DFT results

When 3C-SiC (F-43m) with P on 1.56% of the Si sites (7.6×10²⁰ cm⁻³) (periodic array of neutral dopants, at the undoped r2SCAN lattice, no spin-orbit coupling) is calculated with r²SCAN (remark: the same calculation in HSE06 missed its lab check), the electron optical mass (pristine host, rigid-band model, same carrier concentration) is 0.343 m0 and the ħω_p (unscreened, undoped host in the RBA, equal electron density) is 1.74 eV.
When a Zn atom (bonded to 4 O at 1.94 to 2.07 Å) in glassy InGaZnO4 (quenched structure 6, no defects) is calculated with r2SCAN with semicore states (remark: such values missed their lab check; a learned potential made the glass), the C_Q (e²qQ/h) of ⁶⁷Zn is 41.9 MHz.
We ran r²SCAN on the substitutional-interstitial F-H pair (F on the Cu site) in copper (space group Fm-3m) (108-atom host supercell) (remark: not checked against measurements) and found that its Eb of the most stable configuration found (Eb > 0 for attraction) is 0.298 eV.
When the reaction [C4H7O2]* + Ru(tmm)(CO)3 → [C4H7O2]Ru(tmm)(CO)2* + CO (Ru(tmm)(CO)3 = tricarbonyl(trimethylenemethane)ruthenium) at a full inhibitor layer of butanoic acid (bound by nPrCOOH + OH* → C4H7O2* + H2O; 3.4 per nm²) on amorphous SiO2 surface bearing 4.1 OH groups per nm² (supercell area 1.45 nm², p_gas = 10 Pa) is calculated with transition-state theory on ωB97M-V//r2SCAN+rVV10 (remark: not checked against measurements; an unconfirmed saddle; one patch of a glass that a learned potential made; the slab has a lower form; with estimated vibrations), the log10 of the site-normalised net rate (s⁻¹) at 150 °C, parallel reactions not considered is -15.2, the log10 of the site-normalised net rate (s⁻¹) at 250 °C, parallel reactions not considered is -12.6 and the log10 of the site-normalised net rate (s⁻¹) at 350 °C, parallel reactions not considered is -10.9.
When a Ti atom (bonded to 4 O) of gaseous tetramethoxotitanium (Ti(OMe)4) (molecule in isolation) is calculated with r2SCAN ΔSCF on r2SCAN+rVV10 geometries (remark: less sure for a transition metal in a compound), the XPS chemical shift of Ti 2p3/2 vs. Ti bonded to 4 Cl in TiCl4(g) is -2.31 eV, the initial-state component of the Ti 2p3/2 binding energy shift with respect to Ti coordinated by 4 Cl atoms in gaseous TiCl4 is -2.59 eV and the final-state contribution to the Ti 2p3/2 core-level shift relative to Ti bonded to 4 Cl in gas-phase TiCl4 is 0.28 eV.
We ran PBEsol + non-self-consistent spin-orbit coupling on rescaled r2SCAN geometries on metallic rhodium (space group Fm-3m) (remark: not checked against measurements) and found that its bulk ballistic G/A along [001] (T = 300 K) is 2.35 ×10¹⁵ S/m².
When single-layer GeSe with the SnS-type structure (-4% in-plane biaxial strain, relaxed starting from a polar phase) is calculated with LDA (remark: not checked against measurements), the theoretical band gap Eg is 0.2 eV.
When a polar Pca2_1 Hf0.5Zr0.5O2(001) slab between the (110) faces of two molybdenum electrodes shorted together (8 cation planes thick, ordered alloy, bcc Mo strained to fit the film, abrupt single-domain model, polarization counted from cubic fluorite, polarized from bottom to top, with one O vacancy in the outermost layer at the bottom interface, one per 79 Å², neutral cell) is calculated with r2SCAN+rVV10 (remark: not checked against measurements), the energy of vacancy formation (uncorrected, O2 reservoir at 0 K) is 4.54 eV, the number of electrons accepted from the defect by the atoms of the bottom electrode itself, from Bader charge analysis is 0.82 and the defect-to-top-electrode electron transfer (Bader, electrode atoms only) is 0.01.
When an α-In2Se3-type Ga2Se3 monolayer (uniform polarization reversal at fixed lattice, starting with the fourfold metal below and sixfold above, s is the path length over all atoms) is calculated with r2SCAN+rVV10 (remark: not checked against measurements), the height of the middle anion above the metals' mean at s = 0.29 Å is 0.35 Å, the height of the middle anion above the metals' mean at s = 0.68 Å is 0.31 Å, the height of the middle anion above the metals' mean at s = 1.07 Å is 0.25 Å, the height of the middle anion above the metals' mean at s = 1.43 Å is 0.17 Å, the height of the middle anion above the metals' mean at s = 1.65 Å is 0.12 Å and the height of the middle anion above the metals' mean at s = 1.98 Å is 0.05 Å.
We ran r2SCAN with spin–orbit coupling on L10 PtZn (space group P4/mmm) (remark: not checked against measurements) and found that its areal ballistic conductance for transport normal to the (001) plane is 0.816 ×10¹⁵ S/m², its areal ballistic conductance for transport normal to the (100) plane is 0.639 ×10¹⁵ S/m², its areal ballistic conductance for transport normal to the (110) plane is 0.583 ×10¹⁵ S/m², its areal ballistic conductance for transport normal to the (101) plane is 0.692 ×10¹⁵ S/m², its areal ballistic conductance for transport normal to the (111) plane is 0.650 ×10¹⁵ S/m² and its direction-averaged specific Sharvin conductance is 0.676 ×10¹⁵ S/m².
We ran r²SCAN on an O atom (bonded to 4 In at 2.19 to 2.28 Å) in amorphous InGaZnO_x (In/Ga/Zn molar ratio 4/2/3) (quenched structure 4, no defects) (remark: such values missed their lab check; a learned potential made the glass) and found that its electric quadrupole coupling constant C_Q of the O-17 nucleus is -2.39 MHz and its electric field gradient asymmetry parameter is 0.10.
When the reaction O-MoF5* + H2O → O-MoF4(OH)* + HF (co-reactant's ligand exchange; following O-H* + MoF6 → O-MoF5* + HF; the grafted Mo is bonded to two O of the surface) on m-HfO2(-111) surface with mixed hydroxylation, 2.3 bridging and 2.3 terminal OH per nm² (1.31 nm² simulation cell) is calculated with rev-vdW-DF2//r2SCAN+rVV10 (remark: r2SCAN+rVV10 missed its lab check on barriers; a higher saddle may lie on the way; the barrier may be largely the molecule's release from another site; the reference surface relaxed to a lower form), the Ea (relative to the adsorbed state) is 1.80 eV, the ETS relative to separated reactants is 0.49 eV and the Ea,rev (from adsorbed products) is 0.89 eV.
When a Hf atom (in C12H30HfN3; bonded to 3 N, and to 2 N of the surface) of the adsorbed product of the step N-H* + Hf(NEt2)4 → N-Hf(NEt2)3* + HNEt2 on (0001)-oriented β-Si3N4 with surface concentrations of 6.0 × 10¹⁴ NH2/cm² and 6.0 × 10¹⁴ NH/cm² (coverage = 0.67/nm2) is calculated with HSE06 ΔSCF on r2SCAN+rVV10 geometries (remark: its lab check passed, but had no case like this; its calibration, in a metal, may not carry over; the product may have lower forms; less sure for a transition metal in a compound), the Hf 4f7/2 core-electron binding energy (CEBE) from the adsorbate-free substrate's vacuum level on a scale anchored to one measured line is 19.32 eV.
We ran PBEsol on nitrogen atoms inserted at random interstitial positions in copper dialuminide (space group I4/mcm) (c = 2.9/100 per lattice site) and found that its shortest N–N distance is 4.42 angstrom, its closest N···Cu contact is 2.99 angstrom, its closest N···Al contact is 1.87 angstrom, its shortest Cu–Cu distance is 2.36 angstrom, its closest Cu···Al contact is 2.48 angstrom and its shortest Al–Al distance is 2.62 angstrom.
We ran HSE06 on a Si dangling bond (backed by three N) near the interface of SiO2 on Si3N4 (in the amorphous Si3N4, 6.8 Å away from interface 1) (remark: one site in one model; the glass itself may hold the carrier; a lower state of another sort isn't counted; this method missed its lab check; includes rebonding) and found that its configuration-coordinate difference ΔQ between the +1 and -1 charge states is 7.8 amu^½ Å.
We ran B2GP-PLYP-D3(BJ)//ωB97X-D3(BJ) on gaseous BH(PH3) (name: hydrido(phosphine)boron) (remark: not checked against measurements) and found that its ionization energy without geometry relaxation is 7.20 eV, its adiabatic ionization energy (AIE) is 6.89 eV, its adiabatic electron affinity is 0.37 eV and its anion vertical detachment energy is 0.59 eV.